DFT results

| Crystal | System | Method | Remark | Stable charge with the Fermi level at the VBM of Si [e] | Stable charge with the Fermi level at the CBM of Si [e] |
|---|---|---|---|---|---|
| interstitial H atom near the interface of a HfSiO₄ layer on Si(001) | 0.1 Å into the amorphous HfSiO4 from interface 2, the lower (001) face of Si against HfSiO4, bonded to 2 Si at charge +1, bonded to 1 Si at charge -1 | TASK | one site in one model; shallow levels aren't counted | 1 | -1 |